1. monoclinic MgCdHg4Se2Te4 in C2: r2SCAN electron effective mass m* 0.37 mₑ
2. CuScBrI3 in P1: optB88-vdW (remark: doubtful) electron effective mass m* 2.43 mₑ
3. B6P3AsSb2 in P3m1: HSE06 electron effective mass m* 0.33 mₑ
4. hexagonal ZrS2 in P6_3mc, +0.5% biaxial strain in the (0001) plane: r2SCAN+D3(BJ) electron effective mass m* 0.73 mₑ